DFT results

Compound & Symmetry & Functional & n-type doping limit below the conduction band minimum [eV] & p-type doping limit relative to the valence band maximum [eV] \\
\hline
ScSbSe$_3$ & R3m, rhombohedral & the study of doping limits (r2SCAN+rVV10, against HSE06's band edges) & 0.88 & -0.52 \\